First-principles data

Calculations on Hf$_2$GeTe$_2$ (space group P6$_3$/mmc) with r²SCAN+D4 yield a cell volume per atom of 26.5 Å³/atom.